Simulation summary

We ran LDA on Ag1 Al2 Ni1 (Fm-3m, no. 225) and found that its density of states within about 0.2 eV of the Fermi level is 0.229 states/eV per atom and its mean Fermi velocity is 10.73 10⁵ m/s.
When Ga3Al2N3Sb2 (R3m) is calculated with TASK (remark: doubtful), the density of states within about 0.2 eV of the Fermi level is 0.186 states/eV per atom.
We ran r2SCAN on CdSnSTe (Pmm2) (on the lattice of CdHgSTe) and found that its density of states within about 0.2 eV of the Fermi level is 0.112 states/eV per atom.
When Au2 Ge1 La1 Si1 (I4mm, no. 107) is calculated with HISS, the density of states within about 0.2 eV of the Fermi level is 0.217 states/eV per atom, the shear modulus (Hill average) is 57.70 GPa, the Young's modulus (Hill average) is 147.9 GPa, the elastic constant C11 is 188.9 GPa, the elastic constant C12 is 51.07 GPa and the elastic constant C13 is 89.14 GPa.
When As1 Cu1 Sn1 Te1 (R3m, no. 160) is calculated with HSE06, the density of states within about 0.2 eV of the Fermi level is 0.092 states/eV per atom.
We ran OFR2 on Hf3 N4 Nb1 (I4/mmm, no. 139) and found that its density of states within about 0.2 eV of the Fermi level is 0.380 states/eV per atom.
We ran r2SCAN on Hf4ZnGeC2 (P-6m2) (remark: doubtful: the average over energy may be far from the value at the Fermi level itself, and can even change the other way) and found that its density of states within about 0.2 eV of the Fermi level is 0.375 states/eV per atom.
When As2 W1 (C2/m, no. 12) (+2% uniaxial deformation along [010]) is calculated with MS2, the density of states within about 0.2 eV of the Fermi level is 0.404 states/eV per atom.
When Ir1 Ni1 Sr2 (R3m, no. 160) is calculated with optB88-vdW, the density of states within about 0.2 eV of the Fermi level is 1.215 states/eV per atom and the mean Fermi velocity is 2.156 10⁵ m/s.
When Au5 Cr2 Pt1 (I4/mmm, no. 139) is calculated with LDA, the density of states within about 0.2 eV of the Fermi level is 0.533 states/eV per atom, the spin polarisation near the Fermi level is 60.75 % and the largest spin moment on one atom is 3.704 μB.
We ran HSE06 on Au1 Ta1 (P4/nmm, no. 129) (using the TaPt cell parameters) and found that its density of states within about 0.2 eV of the Fermi level is 0.776 states/eV per atom and its mean Fermi velocity is 3.741 10⁵ m/s.
When Mo3B4 (Immm) is calculated with HSE12s, the density of states within about 0.2 eV of the Fermi level is 0.343 states/eV per atom.
We ran r²SCAN+D3(BJ)-ATM on ordered ZrS0.5Se0.5Te (P3m1, no. 156) and found that its density of states within about 0.2 eV of the Fermi level is 0.121 states/eV per atom.
Experiment gives Co2 Mn1 Sn1 (Fm-3m) an ordered moment of 4 μB (L2_1, for Mn). We ran LDA on Co2 Mn1 Sn1 (Fm-3m, no. 225) and found that its density of states within about 0.2 eV of the Fermi level is 0.344 states/eV per atom, its mean Fermi velocity is 5.025 10⁵ m/s, its spin polarisation near the Fermi level is 67.47 % and its largest spin moment on one atom is 2.993 μB.
We ran PBEsol on Fe1 Nb5 (P4/mmm, no. 123) (under biaxial strain of +0.8% in the (001) plane) and found that its density of states within about 0.2 eV of the Fermi level is 0.963 states/eV per atom, its spin polarisation near the Fermi level is 5.61 %, its largest spin moment on one atom is 1.079 μB, its energy relative to the unstrained cell is 1.692 meV/atom and its mean in-plane stress, positive in tension is 2.204 GPa.
We ran PBEsol on Pt8 Sn1 (I4/mmm, no. 139) and found that its density of states within about 0.2 eV of the Fermi level is 0.984 states/eV per atom, its shear modulus (Hill average) is 64.79 GPa, its Young's modulus (Hill average) is 179.6 GPa, its elastic constant C11 is 371.8 GPa, its elastic constant C12 is 188.6 GPa and its elastic constant C13 is 230.8 GPa.